compound & space group & system & theory & result \\
\hline
PbSc$_{2}$RuO$_{6}$ & R3, no. 146 & (0001) biaxial strain, ε = -1% & DFT-LDA & net spin moment 0.20 μB per atom \\
BaPdAsO6 & P312 & - & rMS-RPBEl & formation energy from the elements -1.22 eV per atom \\
SiGe4C & P3m1 & - & GFN1-xTB (tight binding) & volume 20.4 Å3/atom \\
GaAlN$_{2}$ & P$\bar{4}$m2, no. 115 & (001) biaxial strain, ε$_{∥}$ = +1.6%, ε$_{⊥}$ = 0 & r²SCANh & theoretical band gap 3.75 eV \\